rev-vdW-DF2 predicts that a single Co adatom on uncoated AlN(10-10) (remark: the same calculation in r2SCAN+rVV10 missed its lab check on barriers; assumes that the spin changes freely along the path; functionals disagree on its spin) has a hopping barrier along the easiest diffusion direction of 0.464 eV and a surface migration energy by the hopping mechanism, second easiest direction of 1.440 eV.